harmonic transition-state theory on rev-vdW-DF2 run on reaction CpH* → (Cp)* + H* on Si-terminated tetragonal MoSi2(112) (remark: this method missed its lab check on barriers; the surface itself rearranges) finished: log₁₀(k_−1/s⁻¹), reverse step, per site with θ = 1 for each reacting adsorbate, T = 300 °C = 5.9